DFT results

With r2SCAN with HSE06 band edges, we obtain for oxygen-site chlorine (Cl_{O}) in NaPrO2 in I4_1/amd, tetragonal (at the defect's most favorable μ limit) (remark: further charges may be stable) a formation energy with Fermi level in mid gap of 0.94 eV. With HSE06, we obtain for a configurationally random alloy of Ba0.25Sr0.75Cu2O2 in I4_1/amd, tetragonal a computed band gap with spin-orbit coupling of 3.01 eV. With r2SCAN+rVV10 with HSE06 band edges, we obtain for an iodine-on-sulfur antisite defect (I_{S}) in Ac3Si2S8I in C2/c, monoclinic (Wyckoff site 8f, x = 0.07, y = 0.15, z = 0.54, optimal growth conditions for forming this defect) a formation energy with Fermi level at valence band top (charge +1) of -1.00 eV, a formation energy with Fermi level at valence band top (charge 0) of 1.68 eV and a formation energy with Fermi level at valence band top (charge -1) of 4.05 eV. With r2SCAN with HSE06 band edges, we obtain for zirconium-site dysprosium (Dy_{Zr}) in Zr3O3N2 in Cmcm, orthorhombic (Wyckoff 4c, x = 0, y = 0.19, z = 0.25, in the chemical potential limit that most favors the defect) (remark: further charges may be stable) a formation energy with Fermi level in mid gap of 1.35 eV. With DD-RSH-CAM, we obtain for an indium-on-yttrium antisite defect (In_{Y}) in YMgInS4 in Imma, orthorhombic a transition level above valence band (+3/0) of 0.39 eV and a transition level below conduction band (+3/0) of 1.83 eV. Calculations on cubic potassium hexachlorotellurate(211) (outermost layer KCl (out of K2TeCl2), subsurface a half layer of Cl and K2TeCl2, from the bulk band edges) with r2SCAN+rVV10 yield an ionization potential of 6.29 eV. Calculations on Y2CdS4 thiospinel(110) (outermost layer a half layer of Y, subsurface S) with r2SCAN+rVV10 yield a filled surface states above valence top of 0.71 eV and a tensile surface stress averaged over directions of 0.1 N/m. With r2SCAN+rVV10, we obtain for the (0001) surface of W2SeS3 in P-6m2 (ending in S over W, S, S, W, S and Se, from the bulk band edges) an ionization potential of 5.25 eV. With r2SCAN+rVV10, we obtain for HgNbS4 in P-1, triclinic an energy above hull of 145 meV/atom, a cohesive energy of 3.89 eV/atom, a density of 4.99 g/cm³ and a formation energy with spin-orbit coupling of -0.572 eV/atom. Calculations on Ge(TeO3)2(001) in P2_1/c, monoclinic (outermost layer a half layer of O, subsurface a half layer of Ge, a half layer of O and O) with r2SCAN yield a computed gap at face of 2.88 eV. Calculations on selenium-site nitrogen (N_{Se}) in Zn2TeSe in Cm, monoclinic (2a site at (0.18, 0, 0.05)) with HSE06 yield a transition level above valence band (0/-1) of 0.05 eV and a transition level below conduction band (0/-1) of 2.05 eV. Calculations on Ca4N2S(130) in Cmcm, orthorhombic (outermost layer CaS, subsurface 2 Ca, from the bulk band edges) with r2SCAN yield an electron affinity of 1.84 eV. Calculations on a hydrogen interstitial defect (H_{i}) in ferroelectric orthorhombic zirconia (at the defect's most favorable μ limit) with r2SCAN with HSE06 band edges yield a formation energy with Fermi level at valence band top (charge +1) of -1.88 eV and a formation energy with Fermi level at valence band top (charge -1) of 5.86 eV. With r2SCAN with HSE06 band edges, we obtain for InGa7N8 in Cm, monoclinic a p type limit above valence band of 0.04 eV and a n type limit below conduction band of -1.12 eV. Calculations on the (001) surface of MgMoTeO6 in P21212 (ending in 2 O over Mo) with r2SCAN+rVV10 yield a surface energy of 0.27 J/m2. With r2SCAN, we obtain for a neutral missing zirconium atom (V_{Zr}) in Zr8C5N3 in R-3m, rhombohedral (6c position, (x, y, z) = (0, 0, 0.25), zirconium-rich environment) a unrelaxed formation energy of 7.02 eV and a change of net moment of 0.0 μB. With HSE06, we obtain for the aluminum-magnesium pair (Al_{Hf}–Mg_{Hf}) in o-hafnium oxide in Pca2_1, orthorhombic (remark: the host may rearrange around Al_Hf–Mg_Hf(-1); the host may rearrange around Mg_Hf(0)) a binding energy (positive if they attract) (Al_Hf(-1) + Mg_Hf(0) → Al_Hf–Mg_Hf(-1)) of 1.23 eV. With r2SCAN, we obtain for dilute-limit Ni incorporation in cubic tantalum carbide (remark: it replaces C; with a chemical potential of -0.36 eV for the replaced atom) a heat of solution from its element of 1.90 eV. With r2SCAN with HSE06 band edges, we obtain for a hydrogen interstitial defect (H_{i}) in AgAl3As2Se2 in P-4m2, tetragonal (at the defect's most favorable μ limit) a formation energy with Fermi level at valence band top (charge +1) of 0.86 eV and a formation energy with Fermi level at valence band top (charge -1) of 2.85 eV. Calculations on sulfur-site nitrogen (N_{S}) in Cd3O2S in Cc, monoclinic (at the defect's most favorable μ limit) with r2SCAN with HSE06 band edges (remark: further charges may be stable) yield a formation energy with Fermi level in mid gap of 3.08 eV. With r2SCAN+rVV10, we obtain for KLiTe in P4/nmm, tetragonal an energy above hull of 0.0 meV/atom, a cohesive energy of 2.94 eV/atom, a density of 3.27 g/cm³ and a formation energy with spin-orbit coupling of -1.254 eV/atom. Calculations on the (001) surface of TaWB in Cmcm (ending in TaWB over TaWB) with r2SCAN yield a work function of 3.89 eV. With r2SCAN with HSE06 band edges, we obtain for oxygen-site nitrogen (N_{O}) in SrY2Si3O10 in P-1, triclinic (2i site, fractional coordinates 0.24, 0.89, 0.49, growth regime where this defect forms most readily) a formation energy with Fermi level in mid gap of 1.42 eV. Calculations on the (010) surface of La2Fe2S5 in Cmc21 (ending in FeS2 over S) with r2SCAN yield a moment within spheres of topmost atoms (Fe) of 3.37 μB. Calculations on HoTl3(111) in Pm-3m, cubic (outermost layer HoTl3, subsurface HoTl3) with r2SCAN yield a tensile surface stress averaged over directions of 1.8 N/m. With r2SCAN+rVV10 with HSE06 band edges, we obtain for interstitial Sb in rhombohedral SbI3 in R-3 (remark: further charges may be stable) a transition level above valence band (+3/-1) of 1.27 eV and a transition level below conduction band (+3/-1) of 1.34 eV. With HSE06, we obtain for calcium-site lithium (Li_{Ca}) in SrCa2Te3 in Immm, orthorhombic (remark: further charges may be stable) a transition level above valence band (0/-1) of 0.05 eV and a transition level below conduction band (0/-1) of 2.28 eV. With r2SCAN, we obtain for the (001) surface of Pd(SeO3)2 in P21/c (ending in half a plane of O over half a plane of O and Se) a surface energy of 0.80 J/m2. Calculations on interstitial nickel (Ni_{i}) diffusion in orthorhombic disilicon dinitride oxide (neutral) with RPA+ on r2SCAN's orbitals (remark: this method missed its lab check) yield a migration barrier (along [0 0 1]) of 0.62 eV. With HSE06, we obtain for the arsenic-vacancy pair (As_{Si}–V_{Si}) in zinc-blende SiGe in F-43m, cubic (ordered alloy phase) (remark: As_Si–v_Si(+1) can rearrange into a lower defect) a binding energy (positive if they attract) (As_Si(+1) + v_Si(0) → As_Si–v_Si(+1)) of 0.14 eV. Calculations on RbScO2(10-14) in R-3m, rhombohedral (outermost layer O, subsurface RbSc) with r2SCAN yield a surface energy of 0.46 J/m2. With r2SCAN with HSE06 band edges, we obtain for yttrium-site magnesium (Mg_{Y}) in YIn3S6 in P2_1/m, monoclinic (at the defect's most favorable μ limit) a formation energy with Fermi level in mid gap of 1.08 eV.